r²SCANh gives ordered Hg0.6Mg0.4Se [R3m, no. 160] a calculated smallest direct gap of 0.628 eV.

PET-MAD-S 1.6 (machine-learned potential) gives Ba4H4At3I [I4mm, no. 107] a lowest optical phonon at the zone centre (negative if imaginary) of 42.33 cm⁻¹.

PET-MAD-S 1.6 (machine-learned potential) predicts that Pt3PdHf4Ge4 [P-43m, no. 215] has a lowest optical phonon at the zone centre (negative if imaginary) of 88.24 cm⁻¹.

DFT-PBEsol predicts that NaLi2BiI6 [R3] has a lowest optical phonon at the zone centre (negative if imaginary) of 37.46 cm⁻¹, a mean electronic relative permittivity of 5.221, a long-wavelength refractive index (mean over directions) of 2.285 and a birefringence (extraordinary less ordinary index) of -0.035.

rVV10 predicts that WNbSe2Te2 [P3m1, no. 156] (remark: without LO-TO splitting) has a top optical phonon of 272 cm⁻¹.

DFT-PBEsol gives YTlSnI6 [P312] a volume of 43 Å³ per atom.

DFT-r2SCAN gives Al5InN6 [P3m1, no. 156] a calculated smallest direct gap of 1.877 eV.

TM predicts that Na4K4SOSe2 [I4mm, no. 107] (remark: doubtful: the cell isn't fully relaxed) has a mean electron mass of 0.29 electron masses.